Simulation summary

compound; case; theory; quadrupole coupling eQVzz/h of ²⁷Al [MHz]; net spin on the atom (in its Voronoi cell) [electrons]
α-Al₂O₃; Ta-for-Al substitution (Ta_Al), charge -1, spin 3/2, about C3 symmetry, nucleus: Al with 6 O at 1.84 to 2.01 Å, 3.51 Å from the atom with the most spin, mean of 3 alike; PBEsol on HSE06 geometries; -6.61; 0.006
AlN; Sc-for-Al substitution paired with a Ti-for-Al substitution (Sc_Al–Ti_Al), charge -1, spin 1, about Cs symmetry, nucleus: Al with 4 N at 1.86 to 1.90 Å, 2.92 Å from the atom with the most spin, mean of 2 alike; DD-PBE0 on HSE06 geometries; -2.38; 0.023